Computed values

Calculations on an O atom (bonded to 1 In, 2 Ga and 1 Zn; 3.08 Å from the defect) at interstitial H (charge -1; as H on metal; nearest metals Ga at 1.6 Å, Zn at 3.0 Å, In at 3.0 Å, Zn at 3.1 Å and Ga at 3.2 Å) in amorphous InGaZnO4 quenched at 270 K/ps with HSE06 on r²SCAN geometries (remark: such values missed their lab check; a learned potential made the glass; usually not the lowest form at this charge; includes a lasting rearrangement of the glass) yield a ¹⁷O quadrupolar coupling constant C_Q of -3.79 MHz.